Computed values

Task: estimate the r2SCAN result for PbZr3N2 (space group P-6m2).
Answer: magnetic moment 0.00 μB/atom